Computed values

* otherwise clean Si(001)-2×1, with its top layer of Ge, reaction CH(CH3)2* → H* + C3H6(g) (β-hydride elimination; the group's β H atom goes to a surface Ge atom that is two bonds from its site) at the two atoms of one dimer (Ge-CH(CH3)2 and Ge-H), 2.36 nm² supercell: r2SCAN+rVV10 out-of-plane dipole moment change per cell from the starting surface to the transition state (outward positive) 0.22 e Å, Hirshfeld atomic charge q of the H reaction center at the transition state -0.05 e
* Si(100)-(2×1):F with one F per dimer atom, etch step (*Si)2(*SiF)CF + HF(g) → (*Si)2CHF + *SiF2 (HF breaking the C-Si dimer bond; C in place of the reacting Si atom), 1.18 nm² surface cell: r2SCAN+rVV10 post-reaction outward dipole of the simulation cell minus that of the pre-reaction surface (any gas-phase product excluded) 0.08 e Å